[rev-vdW-DF2] surface reaction BH3_ads → BH2_ads + H_ads on Mo(110) with 10.7 × 10¹⁴ cm⁻² of preadsorbed O, 1.12 nm² cell (remark: the layer has a lower arrangement that the search missed; the barrier may be far too high, as the path may not begin at the reactant's lowest pose; the layer rearranges into a higher form than its reference, and a lower one may exist; the barrier may be too low, as DFT didn't follow the whole path): boron-hydrogen distance in the activated complex (bond being broken) = 1.87 Å, abs(ν_imag) at the TS, rigid slab = 592 cm⁻¹, transition-state net Bader charge of the adsorbate = -0.64 e, ΔE_ZPE‡ for the forward reaction = -0.07 eV